When Zr4Rh3Ir (space group I4/mmm) is calculated with r2SCAN, the bulk modulus B is 171 GPa.